Within CCSD(T) embedded in RPA+, platinum interstitial migration in wurtzite AlN (q = 0) (remark: r2SCAN's value in the smaller cell, where this and the later corrections are taken, differs from the larger cell's by 0.23 eV; this method missed its lab check) is found to have an E_mig (within the (0 0 1) plane) of 1.35 eV.

Nickel interstitial migration in zinc-blende ZnSe (q = 0) was studied in RPA+ on HSE06's orbitals (remark: this method missed its lab check), where its activation energy for 3D migration equals 0.53 eV.

Vacancy-assisted diffusion of substitutional fluorine on oxygen sites in rutile SnO2 (q = +1) was studied in RPA+ on HSE06's orbitals (remark: The lowest form has the vacancy as far from the guest as the definition allows, so they may repel, and be kept together only by the definition; In r2SCAN, at the highest saddle, a mostly filled level lies 0.13 eV above the host's conduction edge, so with that method's gap the defect may not hold this charge there; r2SCAN's value in the smaller cell, where this and the later corrections are taken, differs from the larger cell's by 0.21 eV; HSE06's own value at that k-point differs by 0.89 eV from that with the cell's usual sampling, so the defect's levels disperse or its state differs; The program warned of gap_may_close; this method missed its lab check), where its activation energy for 3D migration equals 2.72 eV.

Cu migration by the interstitial mechanism in HfZrO4 [Pc] (ordered ferroelectric, charge +2, unpaired electrons: 1) was studied in hybrid DFT (HSE06), where its [1 0 0] migration barrier equals 1.98 eV.

Within CCSD(T) embedded in RPA+, Au migration by the interstitial mechanism in SiC (3C, charge +1) (remark: this method missed its lab check) is found to have an activation energy for 3D migration of 1.81 eV.

Mg migration by the vacancy mechanism in MgO (rock-salt, charge -2) was studied in DFT (r2SCAN) (remark: not checked against measurements), where its migration energy for a nearest-neighbour jump of 2.97 Å equals 2.07 eV.

Within hybrid DFT (HSE06), Hf migration by the interstitial mechanism in CdTe [F-43m] (zinc-blende, charge +4) is found to have a migration barrier for 3D diffusion of 1.86 eV.

Within hybrid DFT (HSE06), manganese interstitial migration in wurtzite ZnO (q = +2, unpaired electrons: 5) is found to have a migration barrier for 3D diffusion of 0.66 eV.

Cl migration by the vacancy mechanism in WS2 (bulk 2H, on S's site, paired with a vacancy of S, charge +1) was studied in RPA+ on r²SCAN's orbitals (remark: At the highest saddle the closed shell isn't the lowest electronic state; r2SCAN's gap at that k-point is only 0.38 eV in one structure, and the RPA is unsure at small gaps; this method missed its lab check), where its energy barrier E_mig for migration at least along [1 0 0] equals 3.16 eV.

Br migration by the interstitial mechanism in GaP (zinc-blende, charge +1) was studied in hybrid DFT (HSE06) (remark: not checked against measurements), where its activation energy for 3D migration equals 1.09 eV.

Within DFT (r2SCAN), silicon interstitial migration in bixbyite Y2O3 (q = +4) is found to have a migration barrier for 3D diffusion of 2.96 eV.

Vacancy-assisted diffusion of substitutional beryllium on indium sites in bixbyite In2O3 (q = -4) was studied in hybrid DFT (HSE06) (remark: The guest and the vacancy have formal charges of one sign, so they may repel, and be kept together only by the definition), where its migration barrier for 3D diffusion equals 1.87 eV and its highest transition-state energy among solute hops equals 1.27 eV.

Iron interstitial migration in zinc-blende BAs (q = 0, unpaired electrons: 2) was studied in DFT (r2SCAN), where its migration barrier for 3D diffusion equals 2.07 eV.

Helium interstitial migration in zinc-blende AlAs (q = 0) was studied in hybrid DFT (HSE06), where its migration barrier for 3D diffusion equals 0.71 eV.

Within hybrid DFT (HSE06), vacancy-assisted diffusion of substitutional titanium on hafnium sites in polar orthorhombic HfO2 (q = -4) (remark: this method missed its lab check) is found to have a [0 0 1] migration barrier of 2.47 eV.

Within DFT (r2SCAN), vacancy-assisted diffusion of substitutional palladium on rhodium sites in fcc Rh is found to have a migration barrier for 3D diffusion of 1.87 eV, a highest transition-state energy among solute hops of 1.47 eV, an activation energy of the diffusion coefficient of 3.58 eV, a vacancy formation energy (VFE) of 1.81 eV and a solute-vacancy binding energy (positive when binding is favorable) of 0.10 eV.

Within hybrid DFT (HSE06), vacancy-assisted diffusion of substitutional nitrogen on oxygen sites in garnet Y3Al5O12 (q = -1) (remark: At the highest saddle the closed shell isn't the lowest electronic state; this method missed its lab check) is found to have a [1 -1 -1] migration barrier of 3.50 eV.

Lithium diffusion via vacancies in LiMnFeF6 [P321] (ion charge: 1, path: the easiest) was studied in HSE06 on a learned potential's paths, where its migration barrier Em equals 0.46 eV.

Nickel interstitial migration in zircon-type ZrSiO4 (q = +2, unpaired electrons: 2) was studied in RPA+ on r²SCAN's orbitals (remark: this method missed its lab check), where its [0 0 1] migration barrier equals 0.75 eV.

Carbon interstitial migration in ordered zinc-blende In0.5Ga0.5As (q = +2) was studied in DFT (r2SCAN), where its E_mig (within the (0 0 1) plane) equals 0.94 eV.

Silver interstitial migration in zinc-blende GaAs (q = +1) was studied in hybrid DFT (HSE06), where its activation energy for 3D migration equals 0.33 eV.

Within DFT (r2SCAN), chromium interstitial migration in α-quartz SiO2 (q = +2, unpaired electrons: 4) (remark: this method missed its lab check) is found to have a [0 0 1] migration barrier of 0.45 eV.

Within DFT (r2SCAN), copper interstitial migration in zinc-blende BN (q = +1) (remark: this method missed its lab check) is found to have an activation energy for 3D migration of 0.52 eV.

Boron diffusion via vacancies in BaRh2B2 [I4/mmm] (path: the easiest) was studied in r²SCAN on a learned potential's paths, where its migration barrier Em equals 3.39 eV.

Nitrogen interstitial migration in zinc-blende GaSb (q = -1) was studied in RPA+ on HSE06's orbitals (remark: r2SCAN's barrier changed by -0.35 eV from the smaller supercell to the larger, so it may not be converged in the cell's size; The final single points moved r2SCAN's barrier by +0.31 eV, so it depends on the k-points, or on which electronic state a run finds; HSE06's own value at that k-point differs by 0.32 eV from that with the cell's usual sampling, so the defect's levels disperse or its state differs), where its activation energy for 3D migration equals 1.21 eV.

Calcium diffusion via vacancies in Ca(N3)2 [Fddd] (ion charge: 2, path: the easiest) was studied in r²SCAN on a learned potential's paths, where its migration barrier Em equals 1.95 eV.

Magnesium diffusion via vacancies in normal spinel MgAl2O4 (ion charge: 2, path: the easiest) was studied in r²SCAN on a learned potential's paths, where its migration barrier Em equals 0.67 eV.

Within DFT (r2SCAN), vacancy-assisted diffusion of substitutional manganese on tantalum sites in rock-salt TaC (remark: The lowest form has the vacancy as far from the guest as the definition allows, so they may repel, and be kept together only by the definition) is found to have a migration barrier for 3D diffusion of 4.81 eV and a highest transition-state energy among solute hops of 2.12 eV.

Within DFT (r2SCAN), vacancy-assisted diffusion of substitutional tantalum on gold sites in fcc Au is found to have a migration barrier for 3D diffusion of 1.71 eV, a highest transition-state energy among solute hops of 1.71 eV, an activation energy of the diffusion coefficient of 2.04 eV, a vacancy formation energy (VFE) of 0.46 eV and a solute-vacancy binding energy (positive when binding is favorable) of 0.13 eV.

Calcium interstitial migration in CaLa2B10O19 [C2] (ion charge: 2, path: the easiest) was studied in r²SCAN on a learned potential's paths, where its migration barrier Em equals 1.95 eV.

Within RPA+ on HSE06's orbitals, gold interstitial migration in β-Si3N4 (q = -1) (remark: this method missed its lab check) is found to have a [0 0 1] migration barrier of 0.12 eV.

Bismuth diffusion via vacancies in Bi2O2Te [I4/mmm] (ion charge: 3, path: the easiest) was studied in r²SCAN on a learned potential's paths, where its migration barrier Em equals 2.39 eV.